Task: estimate the TASK result for a P vacancy near the interface of pseudomorphic In0.5Ga0.5P on GaAs(001) (0.7 Å into the In0.5Ga0.5P from interface 1, at a site bonded to 3 Ga + 1 In) (remark: one site in one model; the same calculation in HSE06 missed its lab check).
Answer: transition level above valence band of GaAs (+1/0) 0.53 eV

Task: estimate the DFT (r2SCAN) result for a V_O–H complex near the interface of Al₂O₃ with Ga-terminated GaAs(001) (0.1 Å into the amorphous Al2O3 from interface 1, the upper cation-terminated (001) face of GaAs against Al2O3) (remark: one site in one model; a metastable level in HSE06; the same calculation in HSE06 missed its lab check).
Answer: transition level above valence band of GaAs (0/-1) 0.54 eV

Task: estimate the TASK result for a near-interface V_As in a pseudomorphic Al₀.₂₅Ga₀.₇₅As/GaAs(001) heterostructure (5.0 Å from interface 1 on the Al₀.₂₅Ga₀.₇₅As side, at a site with 1 Al and 3 Ga nearest neighbours) (remark: one site in one model; one charge is only metastable; the same calculation in HSE06 missed its lab check).
Answer: transition level above valence band of GaAs (+3/+2) -0.10 eV, transition level above valence band of GaAs (+3/+1) -0.31 eV and transition level above valence band of GaAs (+2/+1) -0.52 eV

Q: What does DFT (r2SCAN) give for a single As vacancy near where HfO₂ meets the Ga-terminated (001) face of GaAs (depth 4.7 Å into GaAs from interface 1 (top cation-terminated GaAs(001)/HfO₂ interface), bonded to 4 Ga) (remark: one site in one model; not converged with the cell's size; the same calculation in HSE06 missed its lab check)?
A: The transition level above valence band of GaAs (+1/-1) is 0.45 eV.